Computed values

## monoclinic Pb₃S₂Br₂ (C2/m)
LDA results
ΔHf: -0.8 eV atom⁻¹

## cubic NaLiS (F4̄3m)
HSE06 results
ΔHf: -1.2 eV atom⁻¹

## InGaAl2Sb4 (Amm2)
PBEsol results
ΔHf: -0.1 eV atom⁻¹

## monoclinic Ta₂WGeSi₅ (C2)
PBEsol results
ΔHf: -0.4 eV atom⁻¹

## hexagonal CaPtGa (P6₃/mmc)
PBEsol results
ΔHf: -0.8 eV atom⁻¹

## tetragonal HfCuGa₅ (P4/mmm)
WC results
ΔHf: -0.2 eV atom⁻¹

## trigonal BaZnO₂ (barium zincate) (P3₁21)
PBEsol+D3(BJ) results
ΔHf: -2.2 eV atom⁻¹

## trigonal Ti₃PtZn₂ (P3̄m1)
PET-OMat-S (machine-learned potential) results
ΔHf: -0.4 eV atom⁻¹